First-principles data

We ran DFT (PBEsol) on a (11-20) thin film of Ta2CS (thickness ≈ 8 Å, indices referred to the ordered cell, N substituted for the outermost C) and found that its WF is 4.0 eV.
We ran DFT (r2SCAN) on a (110) film of MnCoPtNi (about 8 Å thick (on the ordered crystal's own axes), with W for the outermost Mn) and found that its WF is 5.1 eV.
We ran DFT (PBEsol) on Si2CGe(11-20) surface (No. 160) (6.7-Å-thick slab) and found that its WF is 4.5 eV.
When the (010) surface of W3Ge2Si4 (C2/m) (9.1 Å film) is calculated with DFT (PBE), the WF is 4.2 eV.
When Nb3CN2(010) surface (No. 71) (6.6-Å-thick slab) is calculated with DFT (PBEsol), the WF is 3.4 eV.
We ran DFT (PBE) on CsCl-type ZrOs(110) surface (13.9-Å-thick slab) and found that its WF is 4.3 eV.
We ran DFT (PBE) on PdNiGe2(010) surface (No. 31) (11.2-Å-thick slab) and found that its WF is 4.3 eV.
When the (11-20) surface of InPbTe2 (R-3m) (4.5 Å film) is calculated with DFT (PBE), the WF is 4.3 eV.
We ran RPBE on a (11-20) thin film of aluminium (approximately 10 Å thick) and found that its WF is 4.0 eV.
When a sheet of YCl (R-3m) (1 layer) is calculated with r2SCAN+rVV10, the WF is 4.7 eV.
When TiPdSi2(100) surface (No. 31) (7.8-Å-thick slab) is calculated with DFT (PBE), the WF is 4.5 eV.
When MoSi2-type Cr2Al(100) surface (8.9-Å-thick slab) is calculated with DFT-LDA (remark: doubtful), the WF is 4.2 eV.
We ran DFT (PBEsol) on BaLu2Zr(11-20) surface (No. 187) (5.2-Å-thick slab) and found that its WF is 2.6 eV.
When YSn3(111) surface (No. 221) (10.6-Å-thick slab) is calculated with RPBE, the WF is 3.7 eV.
When a two-dimensional crystal of 1T-titanium(IV) selenide (2 ML) is calculated with DFT-LDA, the WF is 5.6 eV.
When a neutral W-on-Se antisite defect (WSe) (next to 1 Mo and 2 W) in a sheet of WMo2S2Se4 (27 atoms per supercell) is calculated with DFT (PBE) (remark: doubtful), the WF is 4.1 eV.